Calculated properties

Na4Ga3Ge3O12Br sodalite / r²SCAN, static, by perturbation theory / largest static nonlinear optical coefficient d for parallel polarisations 1.42 pm/V / static powder d_eff 1.04 pm/V
Cs8Zn3BeTi4O16 (#5) / r²SCAN, static, by perturbation theory / largest static nonlinear optical coefficient d for parallel polarisations 6.11 pm/V / static powder d_eff 4.43 pm/V
Cs2LiVO4 (#82) / r²SCAN, static, by perturbation theory / largest static nonlinear optical coefficient d for parallel polarisations 5.02 pm/V / static powder d_eff 3.67 pm/V
Cs4Al3Ti4BO16 (I-42m) / r²SCAN, static, by perturbation theory / largest static nonlinear optical coefficient d for parallel polarisations 4.22 pm/V / static powder d_eff 3.09 pm/V